Simulation summary

[optB88-vdW] B20 PdAl: near-Fermi-level density of states (DOS, window half-width ≈ 0.2 eV) = 0.275 states/eV per atom
[DFT (r2SCAN)] L21 MnFe2Ga (remark: not the ground state): near-Fermi-level density of states (DOS, window half-width ≈ 0.2 eV) = 0.831 states/eV per atom, mean Fermi velocity ⟨vF⟩ = 2.804 10⁵ m/s, spin polarization ratio near the Fermi energy = -41.59 %, largest atomic spin magnetic moment = 2.740 Bohr magnetons
[DFT (r2SCAN)] Hf3TiCN3 (No. 221), in the Hf3ZrCN3 lattice: near-Fermi-level density of states (DOS, window half-width ≈ 0.2 eV) = 0.379 states/eV per atom
[WC] NiAu (No. 129), under 2 GPa: near-Fermi-level density of states (DOS, window half-width ≈ 0.2 eV) = 1.083 states/eV per atom, mean Fermi velocity ⟨vF⟩ = 2.359 10⁵ m/s, spin polarization ratio near the Fermi energy = -62.78 %, largest atomic spin magnetic moment = 0.532 Bohr magnetons
[DFT (LDA)] Au2AgZn (No. 166): near-Fermi-level density of states (DOS, window half-width ≈ 0.2 eV) = 0.284 states/eV per atom, mean Fermi velocity ⟨vF⟩ = 10.87 10⁵ m/s
[DFT (r2SCAN)] PtAu2Zn (P4/mmm), on the lattice of NiAu2Zn: near-Fermi-level density of states (DOS, window half-width ≈ 0.2 eV) = 0.217 states/eV per atom, unscreened plasma energy averaged over polarisation directions = 5.496 eV, in-plane Drude plasma frequency = 5.987 eV, ħω_p,c = 4.350 eV, ⟨ρλ⟩ (orientational average) = 16.03 10⁻¹⁶ Ω m², product of resistivity and electron mean free path in the ab plane = 13.50 10⁻¹⁶ Ω m²
[mBEEF] MgAg2PbS4 (No. 111): near-Fermi-level density of states (DOS, window half-width ≈ 0.2 eV) = 0.168 states/eV per atom
[DFT (r2SCAN)] Sc2TeS (No. 194): near-Fermi-level density of states (DOS, window half-width ≈ 0.2 eV) = 0.351 states/eV per atom